- MgMnCoPt [F-43m], on the lattice of MgMnRhPt: hybrid DFT (HSE06) density of electronic states g(E) within roughly 0.2 eV on either side of the Fermi level 0.443 states/eV per atom, near-E_F spin polarization -36.45 %, modulus of rigidity (Hill average) 43.02 GPa, E_Hill 114.1 GPa, elastic stiffness constant C11 136.5 GPa, elastic stiffness constant C12 95.37 GPa
- intermetallic HfFePd6 [P4/mmm], (001) plane strained biaxially by -2.4%: DFT (LDA) average volume per atom 14 Å³/atom
- intermetallic BaRh3Ni2 [P6/mmm]: PET-OMat-S (machine-learned potential) modulus of rigidity (Hill average) 48.81 GPa, E_Hill 129.2 GPa, elastic stiffness constant C11 167.3 GPa, elastic stiffness constant C12 81.17 GPa, elastic stiffness constant C13 102.8 GPa, elastic stiffness constant C33 202.6 GPa
- C10H4N4S4 [P21/c]: PET-MAD-S 1.6+D3(BJ) (machine-learned potential) (remark: without LO-TO splitting) highest-frequency Γ mode without LO–TO splitting 3208 cm⁻¹
- Ru4SiGe [Pmc21]: DFT (r2SCAN) bulk modulus K 265 GPa
- Rh21B6Sn2 [Fm-3m]: MACE-MPA-0 (machine-learned potential) softest optical mode frequency at q = 0 (negative if unstable) 49.80 cm⁻¹
- LaCdSbS [R-3m]: MACE-MPA-0 (machine-learned potential) ΔE_f -1.2 eV/atom
- Pb3Hg5S8 [P3m1]: DFT (r2SCAN) theoretical electronic band gap 0.4 eV